Simulation summary

formula  space group  theory  remark  highest Γ-point phonon frequency [cm⁻¹]
cubic Cu<sub>6</sub>SnWS<sub>8</sub>  F-43m, cubic  r²SCAN  without LO-TO splitting  439